DFT results

perovskite SrSnO3, (001) film at +2% biaxial strain, space group Pnma | r2SCAN+rVV10 (remark: not checked against measurements) | average Sr–ligand bond length: 2.693 Å | shortest Sr bond length: 2.525 Å | ECoN(Sr): 8.3 | maximum strontium offset with respect to its site in the ideal structure: 0.15 Å | average Sn–ligand bond length: 2.072 Å | shortest Sn bond length: 2.037 Å
Zr-doped SrTiO3 perovskite (1 Zr replacing Ti per 4 f.u.), (001)-oriented film, in-plane lattice parameters fixed to those of SrRuO3, space group P4 | r2SCAN+rVV10 (remark: not checked against measurements; functionals give different space groups; for one orientation of the dopants) | average Sr–ligand bond length: 2.731 Å | shortest Sr bond length: 2.562 Å | ECoN(Sr): 10.7 | maximum strontium offset with respect to its site in the ideal structure: 0.12 Å | average Zr–ligand bond length: 2.068 Å | shortest Zr bond length: 2.063 Å